Q: What does r²SCAN give for Cu_Nb in NbAl3 [I4/mmm]?
A: The partial charge on copper from Bader analysis is -0.73 e, the local magnetic moment on Cu is 0 Bohr magnetons, the defect relaxation volume is -2.2 Å^3 and the minimum Cu-Al distance is 2.65 Å.